Simulation summary

## CaPbZrTiO$_6$ in Pm
SCAN results
remark: doubtful
reciprocal of the direction-averaged inverse hole effective mass: 2.391 mₑ